Computed values

Crystal  Symmetry  Method  Result
MgIn4  C2  r2SCAN meta-GGA  orbital-resolved DOS at EF for In 5s (eV⁻¹ per In atom) 0.13; orbital-resolved DOS at EF for In 5p (eV⁻¹ per In atom) 0.37
NaMnO4  P21/c, monoclinic  r2SCAN meta-GGA  elastic tensor component C46 -6.7 GPa
MgPt6Al5  C2/m, monoclinic  r2SCAN meta-GGA  reflectivity (450 nm) 52 %; reflectivity (550 nm) 58 %; reflectivity (633 nm) 58 %; reflectivity (650 nm) 58 %
Ta3Sn  P4/mmm  r2SCAN meta-GGA  avg. Bader charge (Ta) 0.26 e; avg. Bader charge (Sn) -0.78 e
Dy3Au3Sb4  I-43d  r2SCAN meta-GGA  elastic tensor component C11 145 GPa; elastic tensor component C12 60.4 GPa; elastic tensor component C44 44.9 GPa
SrAgNiF6  P21/c, monoclinic  HSE06 hybrid DFT  highest Ni on-site moment magnitude within atom-centered spheres 1.70 μ_B; highest Ag on-site moment magnitude within atom-centered spheres 0.61 μ_B
SnV6O12  R-3, rhombohedral  r²SCAN+U  avg. Bader charge (Sn) 2.62 e; avg. Bader charge (V) 2.05 e; avg. Bader charge (O) -1.24 e
Li3RhO4  C2/m  r2SCAN meta-GGA  average Bader volume per Li atom 2.9 Å^3; average Bader volume per Rh atom 10.1 Å^3; average Bader volume per O atom 12.9 Å^3